Calculated properties

According to HSE06 hybrid DFT, CsTiS2 [I-4m2] has a ΔE_f of -1.42 eV per atom.

According to r²SCAN+rVV10, YCu5O4 [#13] has a ΔE_f of -1.29 eV per atom.

At the r²SCAN+rVV10 level, NaScTe2 [R-3m] shows a ΔE_f of -1.41 eV per atom.

According to r2SCAN meta-GGA, Lu3O4 [#15] has a ΔE_f of -3.58 eV per atom.

According to r2SCAN meta-GGA, Cu4MgO3 [P-4m2] has a ΔE_f of -1.01 eV per atom.

According to r2SCAN meta-GGA, CsCl-type CsI [#221] has a ΔE_f of -1.78 eV per atom. In the lab, it shows a formation enthalpy of -336.7 kJ/mol, or -1.745 eV/atom (B2, 298 K).

At the r²SCAN+rVV10 level, ScAlNb2Te6 [#31] shows a ΔE_f of -0.75 eV per atom.

According to r2SCAN meta-GGA, MgIn2SiN4 [#33] has a ΔE_f of -0.71 eV per atom.

According to r2SCAN meta-GGA, Ru6Si [Cmcm] has a ΔE_f of -0.16 eV per atom.

At the r2SCAN meta-GGA level, CaCr2Bi2 [#51] shows a ΔE_f of -0.30 eV per atom.

According to r2SCAN meta-GGA, K2CuMn2HS4 [#12] has a ΔE_f of -0.98 eV per atom.

At the r2SCAN meta-GGA level, KTa50Te10 [#87] shows a ΔE_f of -0.13 eV per atom.

At the r2SCAN meta-GGA level, PdSc2O4 [#71] shows a ΔE_f of -2.71 eV per atom.

According to r2SCAN meta-GGA, PbIr4Te3 [#194] has a ΔE_f of 0.09 eV per atom.

At the r²SCAN+U level, LaFeF6 [#12] shows a ΔE_f of -3.56 eV per atom.

According to r2SCAN meta-GGA, CoAl2Si [Cmc21] has a ΔE_f of -0.30 eV per atom.

According to r2SCAN meta-GGA, Cs2NaInBi2 [#72] has a ΔE_f of -0.57 eV per atom.

At the HSE06 hybrid DFT level, MnO2 [#227] shows a ΔE_f of -1.57 eV per atom. When MnO2 (pyrolusite, P42/mnm) is measured, the formation enthalpy is -520.03 kJ/mol (298 K).

According to r2SCAN meta-GGA, Sr5P2O2 [#123] has a ΔE_f of -1.91 eV per atom.

At the r2SCAN meta-GGA level, Ti5W3In2 [#123] shows a ΔE_f of -0.14 eV per atom.

At the r2SCAN meta-GGA level, Sr2InAlO5 [P21/c] shows a ΔE_f of -2.82 eV per atom.

According to r2SCAN meta-GGA, ZrNbSi2 [#187] has a ΔE_f of -0.58 eV per atom.

At the r²SCAN+rVV10 level, K3Hg(NO2)4(NO3) [#62] shows a ΔE_f of -0.81 eV per atom.

At the r2SCAN meta-GGA level, MnFeSi4 [#123] shows a ΔE_f of -0.22 eV per atom.